Simulation summary

LaCoPt (Imma, No. 74) by GGA-PBEsol → magnetic moment 0.15 μB per atom
TaSeS (Cm, No. 8) by HSE06+D3(BJ) → volume 19.4 Å3/atom